Computed values

Calculations on BaHfV₂O₈ in P3̄m1 (+2% (101̄0) biaxial strain) with PBEsol yield a volume per atom of 16.7 Å³/atom.
Calculations on NiAuIn₂ in P4/mmm (under 10 GPa pressure) with r2SCAN+SOC yield a volume per atom of 16.2 Å³/atom.
Calculations on LaZrTaO₆ in P4₂nm with r2SCAN+rVV10 yield a volume per atom of 13.8 Å³/atom.
Calculations on Cd₅S₂Se₃ in Imm2 with r²SCAN yield a volume per atom of 27.4 Å³/atom.